Simulation summary

We ran RPBE//r2SCAN+rVV10 on the etch step *OH + *OH → *O + H2O(g) (H2O forming from OH and a neighbouring OH; once the site has reacted with 2 HBr) on bare tetragonal SrTiO3(001), SrO-ended (1.21 nm² cell) (remark: not checked against measurements; a higher saddle may lie on the way; the initial surface may have a lower form; the product is barely a minimum; the saddle covers only a later part of the step; the saddle covers only part of the step) and found that its reverse barrier from the adsorbed products is 0.03 eV.
We ran RPBE//r2SCAN+rVV10 on the etch step *ZrF4 + HCl(g) → *ZrF4-Cl + H (on 1 O) (HCl splitting its H-Cl bond) on fluorinated monoclinic ZrO2(-111), with 18.0 F per nm² (at a site with one Zr that starts bonded to O at 1.97, O at 1.99, O at 2.24, F at 2.02, F at 2.07, F at 2.16 and F at 2.36 Å, 1.33 nm² cell) (remark: not checked against measurements; a lower path may exist; the product is barely a minimum; the saddle may be that of another motion; the surface is metastable, as it has a lower form) and found that its ΔE‡_rev is -0.01 eV.
We ran RPBE//r2SCAN+rVV10 on the etch step *AlF3 + HCl(g) → *AlF3-Cl + H (on 1 O) (HCl splitting its H-Cl bond) on fluorinated α-Al2O3(0001), with 15.3 bridging F per nm² (1.37 nm² supercell) (remark: not checked against measurements; a lower path may exist; a surface atom is also pulled from its site; the reacting atom has left the lattice) and found that its backward reaction barrier is 4.54 eV.
We ran rev-vdW-DF2//r2SCAN+rVV10 on the etch step (*N)2(*NH)SiF + HCl(g) + NH3(g) → (*N)2SiClF···*NH2 + NH3(g) (HCl adding across the Si-N back bond (to *NH), with NH3 as the proton's relay) on β-Si3N4(0001) with a mixed termination of 6.0 NH2 nm⁻² and 6.0 NH nm⁻² (cell area 1.50 nm²) (remark: r2SCAN+rVV10 missed its lab check on barriers; a higher saddle may lie on the way; the saddle covers only a later part of the step; the saddle covers only part of the step) and found that its Ea,rev (from an intermediate) is 1.70 eV.
We ran HISS on a regular C-C bond near the SiO2/4H-SiC interface (polar faces, model 4) (1.1 Å into the 4H-SiC from interface 1, the Si face, (0001), of 4H-SiC against SiO2, total charge +1, reaction: among the atoms of C-H-C, a step that breaks C-H and forms C-C and O-H) (remark: one path at one site in one model; a more direct path may be much lower; the products have a lower arrangement; not checked against measurements) and found that its activation energy for the reverse reaction, Ea,r is 1.54 eV.
When V_O near the a-Al2O3/a-InGa3Zn2O8 interface (0.3 Å into the amorphous InGa3Zn2O8 from interface 1, total charge 0, reaction: the O vacancy + H2 → 2 H on its cations) is calculated with RPBE (remark: one path at one site in one model; the products have a lower arrangement; not checked against measurements), the activation energy for the reverse reaction, Ea,r is 0.57 eV and the energy difference between final and initial states, E_f − Ei is 0.78 eV.
When a Si dangling bond (backed by three Si, a model of the Pb1 centre) near the interface of Si4O5N2 on (001)-oriented Si (1.0 Å into the Si from interface 2, total charge 0, reaction: Si-H + H2O → Si-OH + H2) is calculated with DFT-r2SCAN (remark: one path at one site in one model; the bonds that change differ from those named; the products have a lower arrangement; not checked against measurements), the activation energy for the reverse reaction, Ea,r is 1.47 eV and the energy difference between final and initial states, E_f − Ei is 0.63 eV.
We ran RPBE//r2SCAN+rVV10 on the etch step (*Si)2(*SiH)SiF + HF(g) + H2O(g) → (*Si)(*SiH)SiF2 + *SiH + H2O(g) (HF breaking the Si-Si back bond, with H2O as the proton's relay; biaxially strained by -2%) on H/Si(100)-(2×1) with H-Si-Si-H dimers (cell area 1.14 nm²) (remark: r2SCAN+rVV10 missed its lab check on barriers; a higher saddle may lie on the way; the saddle covers only a later part of the step; the saddle covers only part of the step) and found that its reverse barrier from the adsorbed products is 1.47 eV.